## RbAg2IrBr8 (space group P-1)
hybrid DFT (HSE06) results
calculated band gap in one spin channel: 0.31 eV

## GaCrTi3Se8 (space group R3m)
DFT (r2SCAN) results
formation enthalpy: -1.13 eV/atom

## Ba2(CO3)F2 (space group Pbcn)
DFT (r2SCAN) results
average Bader charge of Ba: 1.70 e
average Bader charge of C: 2.33 e
average Bader charge of O: -1.34 e
average Bader charge of F: -0.85 e

## KTaSiS5 (space group P-1)
DFT (r2SCAN) results
number of 3p electrons per potassium atom in filled states: 6.0
centre of gravity of the occupied K 3p states with respect to the top of the valence band: -12.99 eV
number of 5d electrons per tantalum atom in filled states: 3.5
number of 3p electrons per silicon atom in filled states: 2.2
number of 3p electrons per sulfur atom in filled states: 4.6
centre of gravity of the occupied S 3p states with respect to the top of the valence band: -2.14 eV